O interstitial segregant at the (112)[1-10] symmetrical tilt grain boundary in C11b-type MoSi2, most stable interstitial site that displaces no host atom, one solute atom per 0.82 nm²
functional: r2SCAN
remark: not checked against measurements
segregation energy relative to an interstitial site in bulk MoSi2 (negative = favourable): -1.81 eV